Simulation summary

Crystal & System & Theory & Remark & κ$_{e}$ at 300 K (Wiedemann–Franz, PBEsol) [W/m·K] & a-axis lattice thermal conductivity [W/m·K] & Lattice thermal conductivity along the b axis [W/m·K] & Lattice thermal conductivity along the c axis [W/m·K] \\
\hline
trigonal V$_{6}$C$_{5}$ & at T = 300 K & r2SCAN & metallic, and in good metals electrons carry most of the heat; the lattice part leaves out scattering by electrons, so may be too high & 13 & 50 & 50 & 43 \\